## Ti2Te2P, atomically thin sheet
DFT-r2SCAN results
formation enthalpy: -1.02 eV/atom

## BaSrHfZrO6 (space group P4/nmm, no. 129)
DFT-r2SCAN results
remark: doubtful: it includes the strain energy of another functional's geometry
formation enthalpy: -3.60 eV/atom

## RbKNb2O6 (space group P4/mmm, no. 123)
DFT-PBE results
remark: doubtful: it includes the strain energy of another functional's geometry
formation enthalpy: -2.38 eV/atom

## AgCo2AsO4 (space group Pmn2_1, no. 31)
PBE+U results
formation enthalpy: -1.17 eV/atom

## Sc3AlN4 (space group C2/m, no. 12)
DFT-PBEsol results
formation enthalpy: -1.80 eV/atom

## Pd2CuSn (space group P-6m2, no. 187)
optB88-vdW results
remark: doubtful: it includes the strain energy of another functional's geometry
formation enthalpy: -0.16 eV/atom

## Ta2WSi6 (space group C222)
DFT-PBE results
formation enthalpy: -0.40 eV/atom

## CdSc2O4 (space group R3m)
MACE-MPA-0 (machine-learned potential) results
formation enthalpy: -2.89 eV/atom

## Sr2SnTiO6 (space group P4/mmm), started as P4/mmm
DFT (LDA) results
remark: doubtful: it includes the strain energy of another functional's geometry
formation enthalpy: -3.04 eV/atom

## Hf3Zr2N5 (space group R-3m, no. 166)
DFT-r2SCAN results
remark: doubtful: it includes the strain energy of another functional's geometry
formation enthalpy: -1.91 eV/atom

## GeTi2O6 (space group C222, no. 21)
DFT-r2SCAN results
remark: doubtful: it includes the strain energy of another functional's geometry
formation enthalpy: -2.73 eV/atom

## PtAgSn2 (space group P-3m1)
DFT-r2SCAN results
remark: doubtful: it includes the strain energy of another functional's geometry
formation enthalpy: -0.29 eV/atom

## Sn3Si5 (space group P3m1)
DFT-PBE results
formation enthalpy: 0.20 eV/atom

## NiAs-type MoN
PET-MAD-S 1.6 (machine-learned potential) results
formation enthalpy: -0.51 eV/atom
measured: MoN (phase not stated): formation enthalpy = -17 kcal/mol

## MnSbO3 (space group R3m, no. 160)
DFT-PBEsol results
formation enthalpy: -1.48 eV/atom

## Zn4BiVO8 (space group C2/m, no. 12)
PBE+U results
formation enthalpy: -1.79 eV/atom

## Heusler LiPd2Ge (space group Fm-3m, no. 225)
SevenNet-l3i5 (machine-learned potential) results
formation enthalpy: -0.62 eV/atom

## Co2GeSi (space group Pmn2_1, no. 31)
DFT (LDA) results
remark: doubtful: it includes the strain energy of another functional's geometry
formation enthalpy: -0.45 eV/atom

## Y2CdS4 (space group I-42d)
PET-OMAD-S (machine-learned potential) results
formation enthalpy: -1.67 eV/atom

## RbCuO (space group I4/mmm, no. 139), started as I4/m
DFT-PBEsol results
formation enthalpy: -0.93 eV/atom

## Al4P2AsSb (space group P-42m, no. 111)
rSCAN results
formation enthalpy: -0.55 eV/atom

## Nb2Se3Te (space group P-6m2), P3m1 order with 15% unlike pairs
DFT-PBEsol results
remark: doubtful: it includes the strain energy of another functional's geometry
formation enthalpy: -0.77 eV/atom

## TiGe3O8 (space group C2/m)
RPBE results
remark: doubtful: it includes the strain energy of another functional's geometry
formation enthalpy: -1.73 eV/atom

## In2Ga3As5 (space group C2, no. 5)
PBE+D3 results
formation enthalpy: -0.32 eV/atom